H-passivated Ge(111), one H per top Ge, reaction Ge-H* + AlMe3 → Ge-AlMe2* + CH4 (ligand exchange on a hydrogen-ended surface), 1.25 nm² slab cell
functional: r2SCAN+rVV10
remark: not checked against measurements
activation energy with respect to the adsorbed reactant: 0.80 eV
transition state energy with respect to the isolated reactants: 0.35 eV
ΔE‡_rev (adsorbed products): 1.45 eV
max(Ej − Ei) over all states i and later states j of the reaction path, including the desorbed state: 0.80 eV

α-cristobalite SiO2(101) with 4.9 single silanols per nm², reaction O-SiHMe(OEt)* + O3 → O-SiH(OEt)(OOOMe)* (oxidant's insertion; following O-H* + SiHMe(OEt)2 → O-SiHMe(OEt)* + EtOH; the grafted Si is bonded to one O of the surface), 1.63 nm² cell
functional: ωB97M-V//r2SCAN+rVV10
remark: not checked against measurements; a lower path may exist; one determinant describes ozone poorly
activation energy with respect to the adsorbed reactant: 1.23 eV
transition state energy with respect to the isolated reactants: 0.97 eV
Ea,rev: 4.10 eV
effective energy barrier (largest climb from any state to any later state on the path): 1.23 eV